{"compound": "amorphous SiO2 with 4.1 OH per nm²", "system": "band of the Si-O stretch of OH bonded to Si (mixed with the bend of OH bonded to Si; motion of the slab's own bonds; the higher in wavenumber of 2 such; one mode per cell) at the reacting site before the step O-H* + SiMe2(NMe2)2 → O-SiMe(NMe2)2* + CH4, 1.5 nm² cell", "method": "PBEsol", "remark": "not checked against measurements; one small patch, and a learned potential made the glass; rough, from few k-points", "I_IR per cell (in-plane, x + y) [km/mol]": 41}